| Formula | Symmetry | Functional | Superconducting temperature at other mu star (0.10) [K] | Superconducting temperature at other mu star (0.16) [K] |
|---|---|---|---|---|
| Lu3SnC | Pm-3m | r²SCAN | 0.00 | 0.00 |
| C15 ZrMo2 | Fd-3m | r²SCAN | 0.00 | 0.00 |
| Ni<sub>3</sub>N | P6<sub>3</sub>22 | r²SCAN | 0.15 | 0.00 |
| La<sub>2</sub>ZrPd<sub>9</sub> | P4/mmm | r²SCAN | 0.00 | 0.00 |
| ThRh<sub>2</sub>B<sub>2</sub>C | I4/mmm | PBEsol + SOC | 0.00 | 0.00 |
| Y<sub>2</sub>Pt<sub>2</sub>In | P4/mbm | r²SCAN | 1.8 | 0.66 |
| Np | Pnma | r²SCAN | 1.7 | 0.51 |
| A15 Nb<sub>3</sub>Pt | - | PBEsol + SOC | 17 | 13 |
| Sc<sub>3</sub>MgO | Pm-3m | r²SCAN | 0.00 | 0.00 |
| Heusler YAu2In | Fm-3m | r²SCAN | 2.3 | 1.3 |
| half-Heusler MgCuSb | - | PBEsol + SOC | 0.00 | 0.00 |
| A15 Mo<sub>3</sub>Ga | Pm-3n | r²SCAN | 1.5 | 0.25 |
| gamma-SrRh<sub>2</sub>As<sub>2</sub> | - | r²SCAN | 3.8 | 1.9 |
| Ca<sub>2</sub>Pt<sub>2</sub>Ga | C2/c | PBEsol + SOC | 0.00 | 0.00 |
| Sc<sub>2</sub>Ga<sub>2</sub>Te | R-3m | r²SCAN | 0.00 | 0.00 |
| Heusler Rh<sub>2</sub>CuSn | Fm-3m | PBEsol + SOC | 0.00 | 0.00 |